Task: estimate the DFT (r2SCAN) result for Al7CrO12 (R-3).
Answer: net magnetization 0.00 Bohr magnetons per atom

Q: What does r2SCAN+rVV10 give for UMoO6 (C2/m)?
A: The net magnetization is 0.00 Bohr magnetons per atom.